Simulation summary

Task: estimate the r2SCAN+rVV10 result for Al<sub>4</sub>TeSe<sub>2</sub>S (No. 157) (remark: doubtful: it includes the strain energy of another functional's geometry).
Answer: energy relative to the P3m1 order -28.29 meV/atom